Computed values

scalar-relativistic Hartree-Fock predicts that a free pair of neutral neon and silver atoms (lowest potential curve found, separated-atom asymptote set to zero) (remark: not checked against measurements) has an interaction energy (0.2 Å apart) of 8732.0 eV, an interaction energy (0.25 Å apart) of 5371.9 eV, an interaction energy (0.3 Å apart) of 3512.3 eV, an interaction energy (0.35 Å apart) of 2428.5 eV, an interaction energy (0.4 Å apart) of 1750.1 eV and an interaction energy (0.45 Å apart) of 1275.4 eV.

scalar-relativistic CCSD(T) predicts that an isolated pair of neutral Ni and Hg atoms (lowest electronic state found, relative to the separate atoms) (remark: not checked against measurements) has an interaction energy (1.4 Å apart) of 31.11 eV, an interaction energy (1.5 Å apart) of 20.08 eV, an interaction energy (1.6 Å apart) of 13.04 eV, an interaction energy (2 Å apart) of 1.768 eV, an interaction energy (2.2 Å apart) of 0.410 eV and an interaction energy (2.4 Å apart) of -0.032 eV.